Simulation summary

Pd₂NiPt₃Ca₃Ge₆ (No. 22) | HSE12 (remark: doubtful: it includes the strain energy of another functional's geometry) | E_mix (ref. CaPtPdGe₂ and CaPtNiGe₂, both I4̄m2) -8.86 meV atom⁻¹